First-principles data

MACE-MPA-0 (machine-learned potential) run on SrEuCa12 (space group R-3) finished: elastic-constant Debye temperature TD = 186.3 K
PBEsol run on Tl2MnCl2Br4 (space group I4/mmm), (101) surface plane, d_slab = 11.4 Å finished: conduction band minimum below the vacuum level = 5.66 eV
AM05 run on MnAu2 (space group Pnma), Mo substituting for Mn, 1 in 8 finished: near-Fermi-level density of states (DOS, window half-width ≈ 0.4 eV) = 0.557 states/eV per atom, spin polarisation of the electronic states near the Fermi level = 5.46 %, net μ_spin per cell = 1.919 μ_B, maximum spin magnetic moment on a single atom = 3.854 μ_B
HSE06 run on ordered PbSe0.5Te0.5 (space group R3m), (11-20) surface plane, d_slab = 4.3 Å finished: ionization potential = 5.12 eV